| crystal | space group | system | method | remark | net spin moment of the cell [μB] | largest spin moment on one atom [μB] |
|---|---|---|---|---|---|---|
| Zn2GaAl3O8 | Cm | neutral Zn vacancy (site 2 of 2), 28-atom cell | DFT (r2SCAN) | - | 2 | 0.330 |
| Ge3Si3N8 | Pm, no. 6 | Al replacing Si (site 2 of 3), 1 of 6 replaced | DFT (LDA) | doubtful | 0.461 | 0.109 |
| zinc-blende TiC | F-43m | neutral Ti interstitial, 54-atom cell | DFT-PBEsol | doubtful: the moment doesn't fit the electron count, so bands are partly filled on this k-mesh | 2.227 | 0.267 |
| Sb2SSeI2 | P2_1/m, no. 11 | Te replacing I (site 1 of 2), dopant: Te, 12.5% | PBE+D3(BJ) | - | 0.997 | 0.318 |
| NaZnP | P4/nmm, no. 129 | neutral vacancy on the P sublattice, 24 atoms per supercell | DFT-PBEsol | doubtful | 0.100 | 0.006 |
| Mg2GeSiN4 | P2_1, no. 4 | Bi replacing Mg (site 1 of 2), 1 of 8 replaced | AM05 | - | 0.999 | 0.417 |
| GeS | - | P substituting for S in a sheet, 1 in 16 | DFT (LDA) | doubtful | 0.489 | 0.106 |
| GaAlSb2 | R3m, no. 160 | Ti replacing Al, 1 of 7 replaced | DFT (r2SCAN) | - | 1 | 0.879 |